Calculated properties

crystal & case & theory & remark & result \\
\hline
Si & Mo in an interstitial position, charge +1, spin 1/2, about C3v symmetry, nucleus: Si with 4 Si at 2.35 to 2.36 Å, 4.52 Å from the atom with the most spin, mean of 3 alike & HSE06 & sensitive to the k-mesh & spin density integrated over the atom's Voronoi cell 0.002 electrons; local s-channel spin population (PAW-sphere projection) 0.001 electrons; spin-up minus spin-down p occupation in the atom's PAW sphere 0.001 electrons \\
4H-SiC & Bi substitutional on C, 4H polytype, hexagonal (h) C site, charge +1, no free-carrier scattering, 1e20 defects/cm³ & HSE06 (partly with r²SCAN force constants) + T-matrix and Boltzmann transport & the same calculation in r2SCAN missed its lab check on dopants that give free carriers; the defect's scattering is probably a little low; from a small supercell, whose images affect the defect strongly & ⟨τ_ph-def⁻¹⟩ at 2 THz 10 ns⁻¹; ⟨τ_ph-def⁻¹⟩ at 3 THz 970 ns⁻¹; ⟨τ_ph-def⁻¹⟩ at 4 THz 150 ns⁻¹; ⟨τ_ph-def⁻¹⟩ at 6 THz 51 ns⁻¹; ⟨τ_ph-def⁻¹⟩ at 8 THz 120 ns⁻¹; ⟨τ_ph-def⁻¹⟩ at 12 THz 120 ns⁻¹ \\
ML ZrSe2/ML Ga2Se3 vdW heterostructure (Ga2Se3 in the polar α-In2Se3 phase) & 1×1 on 1×1 cells, the polar layer strained to fit, the polar layer's dipole away from ZrSe2, which lies on its sixfold side & rev-vdW-DF2 & not checked against measurements & binding energy per area between adjacent layers 19.83 meV/Å²; van der Waals gap (distance between facing atomic planes) 3.000 angstrom \\
H-passivated InN(0001), except at the reaction site & reaction NH2* + H* → NH* + H2(g) (elimination from an adsorbed fragment; the group's H leaves with the other site's H) at two neighbouring top atoms (In-NH2 and In-H), H on three top atoms in four, 1.30 nm² cell & HSE06-D3(BJ)//r²SCAN+rVV10 & not checked against measurements; the surface rearranged as it relaxed & reaction energy to the separated products 1.40 eV; E_rxn, adsorbed final state, no desorption 1.27 eV; E_des (product) 0.13 eV \\